According to PBEsol ΔSCF on r2SCAN+rVV10 geometries, an O atom (in C4H10AlO; bonded to C and Al, and to Pt of the surface) of the adsorbed product of the step AlMe2(OiPr) → AlMe(OiPr)* + Me* on bare Pt(111) slab (coverage 0.94 per nm²) (remark: not checked against measurements; the program warned about the relaxation's electronic state; the product may have lower forms) has a core-level O 1s binding-energy shift (relative to O bonded to C and Al in gaseous AlMe2(OiPr), after adding the adsorbate-free surface's work function) of -0.40 eV.

According to DD-PBE0 on HSE06 geometries, a complex of a titanium-for-zirconium substitution and a native oxygen interstitial in monoclinic zirconium(IV) oxide (P21/c) (charge -1, spin 1/2, about C1 symmetry, nucleus: Zr with 7 O at 2.06 to 2.28 Å, 3.2 Å from the atom with the most spin) (remark: this charge is never the stable one; the isotropic part is numerically unsure by about 3 MHz; the isotropic part lacks core polarization) has an isotropic ⁹¹Zr hyperfine coupling a of 6.13 MHz.

At the B3LYP-D4/C-PCM with 12 explicit outer waters level, aqueous [Co(C5H7O2)2(H2O)2] (octahedral, quartet, ligand bound by 4 carbonyl O; ligand, in any protonation state: acetylacetonate) shows a mean bond length from Co to the ligand's carbonyl O of 2.085 Å, a mean bond length from Co to water of 2.151 Å, a number of hydrogen bonds donated to the outer waters of 4 and a number of hydrogen bonds accepted from the outer waters of 6.

According to r2SCAN with HSE06 band edges, an iridium-for-scandium substitution in ordered Sc0.125Al0.875N (Cm) (an ordered alloy) (remark: spin-orbit coupling matters here, and is left out; less sure for a partly filled d or f shell; the host's gap may be too narrow) has a transition level above valence band (-1/-2) of 4.27 eV and a transition level below conduction band (-1/-2) of 1.08 eV.

At the r2SCAN with HSE06 band edges level, an interstitial silicon atom in ordered Ga0.75Al0.25P (P-43m) (an ordered alloy, with the pure elements as reservoirs) (remark: a lower state may be missing; the guest may have taken a host atom's site; not checked against measurements) shows a formation energy with Fermi level in mid gap of 4.52 eV and a most stable charge with Fermi level in mid gap of 0.00 e.

At the LAK on r2SCAN geometries level, a Zn atom (bonded to 4 O; 2.31 Å from the defect) at interstitial H (charge +1; as a hydroxyl; nearest metals Zn at 2.3 Å, In at 2.4 Å, Ga at 2.6 Å, In at 2.6 Å and Ga at 2.8 Å) in amorphous In-Ga-Zn oxide (In:Ga:Zn = 1:2:1) (remark: such values missed their lab check; a learned potential made the glass) shows a quadrupole coupling C_Q of ⁶⁷Zn of 27.4 MHz.

According to RPBE, a lone Co adatom on two epitaxial Mo monolayers strained to the in-plane lattice of the underlying Ta(110) (remark: not checked against measurements; the added element's arrangement is assumed) has a hopping diffusion barrier in the easiest direction of 0.414 eV.

According to RPBE-D3//r2SCAN+rVV10, SiH2I2* on bixbyite In2O3(111) fluorinated with 3.4 bridging F per nm² (coverage 0.56 per nm², reacted: split into SiH2I (on O) and I (on In), 1 I-Si bond opened) (remark: not checked against measurements; other products may be lower) has a reactive adsorption energy from the gas (negative if exothermic) of -1.99 eV.

At the r2SCAN level, an O atom (bonded to 1 In and 3 Ga at 1.91 to 2.32 Å) in amorphous In-Ga-O with In:Ga = 1:2 (defect-free, quenched sample 7) (remark: such values missed their lab check; a learned potential made the glass) shows a quadrupole coupling C_Q of ¹⁷O of 2.99 MHz and a field-gradient asymmetry η of 0.62.

According to r2SCAN-D4//ωB97X-D3(BJ), the initial complex of Ir(CH3)F5 with Al(CH3)3 on the gas-phase ligand-exchange pathway to Ir(CH3)2F4 + Al(CH3)2F (quartet) (remark: not checked against measurements; strong spin-orbit coupling is left out) has an enthalpy at 298 K relative to the separated reactants of -226.3 kJ/mol.

According to PBEsol on HSE06 geometries, a Si vacancy with added 3 H (charge -1; 3.2 Å into the Si0.75Ge0.25 from the Si0.75Ge0.25/SiO2 interface at the channel's upper face; nearest its centre are H at 1.0 Å, H at 1.1 Å and H at 1.2 Å) in a stack of HfO2/SiO2/Si0.75Ge0.25(001) (channel strained to Si) (remark: atoms' shifts narrowly missed their lab check; one small model of the interface; the alloy is an ordered stand-in) has an initial-state Si 2p binding-energy shift caused by the defect (one atom 2.4 Å from the defect's centre) of -1.12 eV, an initial-state Si 2p binding-energy shift caused by the defect (mean over 3 atoms 2.5 Å from the defect's centre) of -0.60 eV, an initial-state Ge 2p binding-energy shift caused by the defect (one atom 3.7 Å from the defect's centre) of -0.22 eV, an initial-state Ge 2p binding-energy shift caused by the defect (one atom 3.8 Å from the defect's centre, the lower in value of 2 sorts there) of -0.41 eV, an initial-state Ge 2p binding-energy shift caused by the defect (one atom 3.8 Å from the defect's centre, the higher in value of 2 sorts there) of -0.23 eV and an initial-state Si 2p binding-energy shift caused by the defect (one atom 3.8 Å from the defect's centre) of -0.26 eV.

According to LAK on r2SCAN geometries, heavily doped SiGe (F-43m) with 3.12% substitution of Ge by S ([S] = 7.3×10²⁰ cm⁻³) (ordered alloy, periodic array of neutral dopants, at the undoped r2SCAN lattice, site symmetry -43m, no spin-orbit coupling) (remark: not checked against measurements; another form is close in energy, and other methods may prefer it; its carriers are neither clearly free nor bound; the conduction band edge is ill-defined) has a shift on doping of the lowest level into which the conduction band edge splits of -0.309 eV, a spectral weight of the lowest level into which the conduction band edge splits of 41 %, a shift on doping of the second-lowest level into which the conduction band edge splits of -0.019 eV, a spectral weight of the second-lowest level into which the conduction band edge splits of 19 %, a shift on doping of the third-lowest level into which the conduction band edge splits of 0.202 eV and a spectral weight of the third-lowest level into which the conduction band edge splits of 38 %.

At the r2SCAN on r2SCAN+rVV10 geometries level, a Zr atom (in a molecule with no bond to the surface; bonded to 4 N) of intact adsorbed Zr(NEtMe)4 on (101) surface of α-cristobalite SiO2 bearing 2.4 trimethylsiloxy and 2.4 OH groups per square nanometer (coverage 0.61 per nm²) (remark: one of several forms of this termination) shows a Bader charge of Zr (ground state) of 2.33 e, a Bader charge of Zr (with the core hole, counting its charge) of 2.23 e and an adsorbate's gain of Bader electrons with the core hole (which overstates the charge transfer) of 0.06.

According to ωB97M-V//ωB97X-D3(BJ), the gas-phase oxidative addition of CH3OH to [Ir(acac)(cod)] to give [IrH(CH3O)(acac)(cod)] (acac: acetylacetonate, cod: 1,5-cyclooctadiene) (remark: this method missed its lab check on transition metals' reaction enthalpies; a species has a lower, rearranged form) has a reaction enthalpy at 298 K of 29.7 kJ/mol, a Gibbs energy of reaction at 100 °C and 1 bar of 91.6 kJ/mol, a Gibbs energy of reaction at 200 °C and 1 bar of 108.7 kJ/mol, a Gibbs energy of reaction at 300 °C and 1 bar of 125.6 kJ/mol and a Gibbs energy of reaction at 400 °C and 1 bar of 142.4 kJ/mol.

According to HISS, a nitrogen-for-oxygen substitution in ordered Hf0.5Zr0.5O2 (Pc) (on the O site with 2 Hf + 2 Zr neighbours at a mean 2.19 Å, and after taking an electron on the O site with 2 Hf + 2 Zr neighbours at a mean 2.19 Å, net spin 0 μB at charge +5 and 1 μB at charge +4, in a metastable form at charge +4) (remark: it has rearranged away from the named sites; one charge is never the lowest (negative U); an unsure charge correction; a lower structure may be missing; the host also self-traps holes; such values missed their lab check) has an emission width at 0 K (hole capture at charge +4) of 0.49 eV.

At the r2SCAN level, an O atom (bonded to 2 Ga and 2 Zn; 3.07 Å from the defect) at an O vacancy holding one H (charge -1; as H on metal; the missing O was bonded to 2 Ga and 1 Zn; nearest metals Ga at 1.7 Å, Zn at 1.9 Å, Ga at 2.5 Å, Zn at 3.2 Å and Ga at 3.3 Å) in amorphous multicomponent oxide with In, Ga and Zn cations in a mole ratio of 1:3:6 (remark: not checked against measurements; a learned potential made the glass; it may ionize in a larger cell; metals trap two of the electrons, and in HSE06 such forms are almost never as stable as charge +1; without the cell's charged background, about 0.2 eV higher per unit of positive charge; with the core hole its sign may differ) shows an initial-state O 1s binding-energy shift (relative to its element's mean in the defect-free film) of 1.04 eV and an initial-state O 1s binding-energy shift (relative to the same atom without the defect) of -0.11 eV.

At the r2SCAN+rVV10 on rescaled r2SCAN geometries level, interstitial P in Ru2Al3 (I4/mmm) (under 1 bar each of PH3 and H2, if no compound forms) (remark: not checked against measurements) shows a log10 of the solubility in P atoms per host atom (100 °C) of -32.8, a log10 of the solubility in P atoms per host atom (400 °C) of -18.2 and a log10 of the solubility in P atoms per host atom (800 °C) of -11.3.

According to HSE06 on r2SCAN geometries, an O atom (bonded to 1 In, 1 Ga and 2 Zn; 2.63 Å from the defect) at an O vacancy with one H 3.5 Å away (charge -1; as H on metal; the missing O was bonded to 3 In and 1 Zn; the metals nearest to the vacant site are Zn at 1.5 Å, Zn at 1.7 Å, Zn at 1.8 Å, Zn at 2.4 Å and Zn at 3.2 Å) in amorphous InGaZnO4 (remark: such values missed their lab check; a learned potential made the glass; metals trap two of the electrons, and in HSE06 such forms are almost never as stable as charge +1; includes a lasting rearrangement of the glass) has a quadrupole coupling C_Q of ¹⁷O of -3.90 MHz.

At the r2SCAN with HSE06 band edges level, Ba on In's site in InAl3As4 (P-43m) (an ordered alloy, with the pure elements as reservoirs) (remark: not checked against measurements) shows a formation energy with Fermi level in mid gap of 1.28 eV and a most stable charge with Fermi level in mid gap of -1 e.

At the HSE06 level, O vacancy in the vicinity of the a-HfO2/a-La2O3 interface (4.5 Å into the amorphous La2O3 from interface 2, at a site bonded to 4 La) (remark: one site in one model) shows a net spin moment (charge state +2) of 0.00 μB and a shortest distance across the vacancy, La-La (charge state +2) of 3.94 Å.

At the optB88-vdW//rev-vdW-DF2 level, the elementary step HCOOH* → HCO* + OH* over Rh(111) at a (Cp) precoverage of 1.3 per nm² (1.57 nm² cell) (remark: the same calculation in rev-vdW-DF2 missed its lab check on clean surfaces' barriers; any barrier to entering the layer is left out) shows an energy of the transition state relative to the gas-phase reactant of -0.47 eV.

At the r2SCAN ΔSCF on r2SCAN+rVV10 geometries level, a C atom (bonded to 2 C and O) of intact adsorbed hexafluoroacetylacetone (enol) on aminated monoclinic HfO2(001), with 3.8 bridging NH2 and 3.8 bridging OH per nm² (coverage 0.95 per nm²) (remark: not checked against measurements; the surface is metastable, as it has a lower form; at best metastable, as a reacted form is lower; a bond of the surface opens) shows a core-level C 1s binding-energy shift (relative to C bonded to O and 2 C in gaseous Hhfac, 1.31, 1.36 and 1.52 Å from its heavy neighbours) of -3.12 eV, an initial-state part of the C 1s shift (relative to C bonded to O and 2 C in gaseous Hhfac, 1.31, 1.36 and 1.52 Å from its heavy neighbours) of -2.16 eV and a final-state (screening) part of the C 1s shift (relative to C bonded to O and 2 C in gaseous Hhfac, 1.31, 1.36 and 1.52 Å from its heavy neighbours) of -0.96 eV.

At the r2SCAN-D4//ωB97X-D3(BJ) level, SiCl(CH3)3 + CH3 → SiCl(CH2)(CH3)2 + CH4 (abstraction, gas phase) (remark: the same calculation in ωB97M-V missed its lab check on activation energies) shows an activation enthalpy at 298 K (from separated reactants, doublet path) of 36.8 kJ/mol.

According to ωB97M-V//ωB97X-D3(BJ), the gas-phase dissociation SePhCl⁻ → SePh + Cl⁻ (remark: not checked against measurements) has a dissociation energy at 0 K of 0.60 eV.

At the ωB97M-V/SMD//B3LYP-D4 level, TS2 for Si–O cleavage in Si(OSiH3)2F-OSiH3 (SiO2 cluster model) by HF + H3O⁺ in water (3 further explicit waters, etchant at 1 mol/L, its parts already together, associative path; at this point: H transfer) shows a Si-O Wiberg bond order (bond to the leaving group) of 0.65.

At the harmonic transition-state theory on r2SCAN+rVV10//rev-vdW-DF2 level, SiH4* → SiH3* + H* on NiSi(111) (Ni/Si-terminated) with 1.3 nm⁻² of preadsorbed N,N'-diisopropylacetamidinate (1.54 nm² cell, iPr-amd: N,N'-diisopropylacetamidinate) (remark: the same calculation in rev-vdW-DF2 missed its lab check on clean surfaces' barriers; an adsorbed state may be short-lived; no saddle was found on the path) shows a log10 of the forward rate constant in s⁻¹ (200 °C) of 13.0, a log10 of the forward rate constant in s⁻¹ (300 °C) of 13.1 and a log10 of the forward rate constant in s⁻¹ (400 °C) of 12.8.

According to harmonic transition-state theory on r2SCAN+rVV10//rev-vdW-DF2, AlH3(N(CH3)3)* → AlH2(N(CH3)3)* + H* on Mo(110) precovered with 5.3 I per nm² (1.12 nm² cell) (remark: the same calculation in rev-vdW-DF2 missed its lab check on clean surfaces' barriers; it may split as it lands; may be too fast, as any rise to the separated fragments isn't counted) has a log10 of the forward rate constant in s⁻¹ (200 °C) of 10.9, a log10 of the forward rate constant in s⁻¹ (300 °C) of 11.3 and a log10 of the forward rate constant in s⁻¹ (400 °C) of 11.7.

At the r2SCAN level, MgZnO2 (Pmc21) with Si on 3.12% of the Mg sites (6.6×10²⁰ cm⁻³) (ordered alloy, periodic array of neutral dopants, at the undoped r2SCAN lattice, no spin-orbit coupling) (remark: the same calculation in HSE06 missed its lab check) shows an optical effective mass of the electrons of 0.505 m_e and a unscreened plasma energy of 1.90 eV.

At the HISS + one-dimensional multiphonon theory with HSE06 coupling level, N on O's site in Cu2O (Pn-3m) (net spin 1 μB at charge 0 and 0 μB at charge -1) (remark: the carrier changes its orbital on the way; from an extrapolated curve; other routes probably dominate; such values missed their lab check badly, and real capture can be far faster) shows a direct multiphonon capture cross-section at 300 K (hole capture at charge -1) of 1.2e-22 cm².

At the LAK level, Al_Si in the a-HfO2/a-SiO2 stack between TiN(001) contacts with 1.7 excess O per nm² (2.9 Å from the electrode's outer plane at interface 2 (with the amorphous SiO2), at a site bonded to 4 O, 8.6×10¹³ per cm²) (remark: one site in one model; only its sign was checked against measurements) shows a shift of the electron barrier (positive if the effective work function rises) of 0.47 eV.

According to optB88-vdW//rev-vdW-DF2, the reaction HfF4* + SiH3* → HfF3* + SiH3F* on Si-terminated HfSi(210) (axes b < c < a) (remark: this method puts whole depositions too far uphill) has a reaction energy (each species adsorbed separately) of 0.71 eV.

According to harmonic transition-state theory on r2SCAN+rVV10//rev-vdW-DF2, AlHCl2* → AlCl2* + H* on η2-CuAl(001) (Al/Cu-terminated, axis convention b < c < a) (remark: the same calculation in rev-vdW-DF2 missed its lab check on barriers) has a log10 of the forward rate constant in s⁻¹ (200 °C) of 5.7, a log10 of the forward rate constant in s⁻¹ (300 °C) of 7.0, a log10 of the forward rate constant in s⁻¹ (400 °C) of 7.9, a log10 of the backward rate constant in s⁻¹ (300 °C, per site at unit coverages) of 9.6 and a log10 of the reaction probability per collision from the gas (300 °C) of 0.0.